Simulation summary

PBEsol+D3 run on Cd₂PbS₂Te (P3m1, trigonal) finished: E_form = -0.42 eV/atom